{"formula": "sodium yttrium indium sulfide (NaYIn4S8)", "sg": "No. 160", "xc": "DFT-r2SCAN", "volume [Å³/atom]": 24.2}
{"formula": "Cs3 H18 N9 Y2", "sg": "No. 167", "xc": "DFT-HSE06", "calculated energy band gap [eV]": 4.15}
{"formula": "Ni2 O24 P6 Ti3 V1", "sg": "No. 1", "xc": "r²SCAN+U shifted to the HSE06 gap", "index of refraction at 36° to the b-axis for a wavelength of 589 nm": 1.69, "refractive index at 589 nm for light polarized at 59° to a": 1.84, "index of refraction at 54° to the b-axis for a wavelength of 589 nm": 1.85}
{"formula": "Ba4 Fe2 Mo1 O12 W1", "sg": "No. 5", "xc": "r²SCAN+U", "effective mass of electrons [mₑ]": 2.00}